Calculated properties

crystal  space group  case  method  result
Ta4Ir2B11  P-3m1  no spin  PBE  mean atomic volume 10 Å³/atom
MgCr₂HfN₄  #10  -  r2SCAN  net magnetization 0.0 μ_B/atom
Fe₂SbO₆  #113  double counting: following, kelvin: 600  PBEsol+DMFT at 600 K, paramagnetic  DMFT gap in the paramagnetic phase 0.9 eV; largest screened local moment along one axis from paramagnetic DMFT 4.7 μB; largest equal-time local moment ⟨m_z²⟩^(1/2) from dynamical mean-field theory (DMFT) 4.70 μB
SbAsS₃  #14  -  r²SCAN+rVV10  mean atomic volume 25 Å³/atom
Hf4Sb2H  I4mm  -  r2SCAN  E_f -0.5 eV/atom
Li₂VO₃  #12  -  r²SCAN+U  largest atom-resolved magnetic moment 0.78 μB; volume magnetization μ_0M 0.00 T; energy of the lowest non-ferromagnetic order relative to the ferromagnetic state -9.1 meV per magnetic atom
Na₂MnFeH₆  #160  -  PBE  crystallographic density D_x 2.73 g cm⁻³; energy above the lowest-energy combination of other phases 87 meV/atom; cohesive energy E_c 2.48 eV/atom
Nb₆Fe₁₆Al₄Si₃  #139  double counting: fixed, kelvin: 600  PBEsol+DMFT at 600 K with a fixed double counting  DMFT magnetic-ion character of the band-edge states (lesser of the two edge values, 0 if there is no gap or a broad band defines it) 0.0 %